Simulation summary

Task: estimate the MACE-MPA-0 (machine-learned potential) result for La2Mn2Rh3B4 (space group Fmmm, #69).
Answer: volume 14 Å³ per atom

Task: estimate the HISS result for a neutral vacancy on the As sublattice (V_As) in RaAs2O6 (space group P-31m, #162) (supercell size: 27 atoms) (remark: doubtful).
Answer: theoretical largest energy gap near the Fermi level 1.690 eV

Q: What does HSE06 hybrid DFT give for substitutional As on the Bi site (As_Bi) in anti-Ruddlesden–Popper Ca4Bi2O (site fraction 1/10)?
A: The theoretical largest energy gap near the Fermi level is 1.515 eV and the theoretical electronic gap between occupied and empty levels is 1.515 eV.

Q: What does r²SCAN+D3(BJ)-ATM give for Ag substituting for Ti in BaTiO3 (space group Amm2) (1 in 8) (remark: doubtful: it includes the strain energy of another functional's geometry)?
A: The substitution energy E_sub is 11.4 eV.

Q: What does MACE-MPA-0 (machine-learned potential) give for CuClI (space group C2/m, #12) (remark: doubtful: it includes the strain energy of another functional's geometry)?
A: The enthalpy of formation is -0.4 eV per atom.

Q: What does WC give for ordered Bi2Si0.5Ge0.5O5 (space group Cm, #8) (remark: doubtful: it includes the strain energy of another functional's geometry)?
A: The enthalpy of mixing ΔH_mix from the Cmc21 end members Bi2SiO5 and Bi2GeO5 is 4.121 meV/atom.

Task: estimate the r2SCAN meta-GGA result for a neutral Sc vacancy (13-fold site) in YSc2Zn (space group P4mm) (32-atom cell).
Answer: electronic DOS in a window of about ±0.4 eV centered on the Fermi energy 1.287 states/eV per atom

Task: estimate the PET-OMat-S (machine-learned potential) result for Rh3Co5 (space group I-4m2, #119).
Answer: volume 12 Å³ per atom

Task: estimate the r2SCAN meta-GGA result for Mg2Sc3Ag (space group P4/mmm, #123).
Answer: enthalpy of formation -0.1 eV per atom

Task: estimate the r²SCAN+rVV10+SOC result for the neutral He interstitial (He_i) in YRhAl5 (space group P4/mmm, #123) (vs. pure elements, 56 atoms/cell).
Answer: energy of formation 1.3 eV

Q: What does HSE06 hybrid DFT give for NiAu2In(100) (space group I4/mmm, #139) (6.1-Å-thick slab)?
A: The theoretical energy band gap is 0.0 eV.

Task: estimate the HSE06 hybrid DFT result for the (100) surface of PbSe2 (space group I4/mcm) (6.4 Å film).
Answer: ionization potential (IP) 5.2 eV

Q: What does rVV10 give for an isolated sheet of CdClI (space group P2_1/m, #11) (1 monolayer)?
A: The enthalpy of formation is -1.0 eV per atom.

Q: What does HSE06+D3(BJ) give for a neutral S vacancy in BSF (space group Amm2) (24-atom cell, from the pure elements) (remark: doubtful: it includes the strain energy of another functional's geometry)?
A: The energy of formation is 4.4 eV.

Q: What does HSE06 hybrid DFT give for Rh2In9 (space group P2_1/c, #14)?
A: The electronic DOS in a window of about ±0.4 eV centered on the Fermi energy is 0.253 states/eV per atom.

Q: What does HSE03 give for ZrCu7Al5 (space group Cm, #8)?
A: The electronic DOS in a window of about ±0.4 eV centered on the Fermi energy is 0.245 states/eV per atom.